Simulation summary

Within HSE06@PBE, a (001)-oriented LuAgSe2 surface in #19 (13.4 Å film) is found to have a computed band gap of 2.29 eV.
A Co-for-Si substitution (site 1 of 8) in Ge2Si4C in #8 (1 in 16) was studied in LDA, where its unit cell dimension a equals 12.14 Å, its cell parameter along the b axis equals 3.532 Å, its cell length c equals 10.90 Å, its mean shortest interatomic distance from the doping site equals 1.845 Å and its ΔV_atom/V_atom equals -2.645 %.
A Ga-for-Al substitution in TiTaAlC in #164 (1 in 8) was studied in GGA-PBEsol (remark: doubtful: it includes the strain energy of another functional's geometry), where its substitutional energy equals -0.12 eV.
a (111)-oriented L12 MgAg3 surface (4.7 Å film) was studied in r²SCAN, where its avg. NN distance rNN equals 2.868 Å, its vertical distance between the film's topmost and bottommost nuclei equals 2.334 Å and its minimum interatomic distance equals 2.868 Å.
Within GGA-PBE, Zn3PbSn2As2P4 in #24 is found to have an enthalpy of formation of -0.13 eV atom⁻¹.
A sheet of ε-InSe in P-6m2 (2 layers) was studied in vdW-DF2, where its conduction-band effective mass equals 0.15 m_0.
a (10-11)-oriented CaCd2Sb2 surface in #164 (10.6 Å film) was studied in HSE06@PBE, where its computed direct gap Eg,dir equals 1.296 eV.
The (11-20) surface of ilmenite CdSnO3 in R-3 (8.2 Å film) was studied in PBE0, where its computed band gap equals 3.38 eV. When bulk CdSnO3 (ilmenite, R-3) is measured, the band gap is 3.07 eV.
Within PW91, a neutral vacant Sb site (next to 4 In) in In4Ga3As4Sb3 in #1 (28-atom cell, from the pure elements) (remark: doubtful: it includes the strain energy of another functional's geometry) is found to have a defect formation energy of 1.28 eV.
Within r²SCAN, Ta10NbV in #12 is found to have an electronic DOS in a window of about ±0.4 eV centered on the Fermi energy of 1.276 states/eV per atom and a Ta5Nb–Ta5V mixing energy (P2/m endmembers as reference) of 2.184 meV/atom.
Within r2SCAN+D3(BJ), a 2D sheet of WMoS3Se in #8 (1 layer) is found to have a cleaving energy of 0.45 J m-2.
Within r2SCAN+rVV10, a (110) surface slab of InAs (about 9 Å thick) is found to have a computed direct gap Eg,dir of 1.163 eV.
Co3Tc in #221 was studied in WC, where its mean atomic volume equals 11.0 Å^3/atom.
Within r²SCAN, FeB in #63 is found to have a magnetic moment per atom of 0.88 μB per atom. Experiment gives FeB (FeB type, Pnma) a saturation moment per atom of 0.56 μB (bulk magnetic measurements).
Within PW91, a (110) surface slab of AlN (about 11 Å thick, with B for the outermost Al) is found to have an E_vac − E_VBM of 6.51 eV.
a (010)-oriented In2AlAs2Sb surface in #44 (8.6 Å film) was studied in r²SCAN, where its E_vac − E_VBM equals 4.89 eV.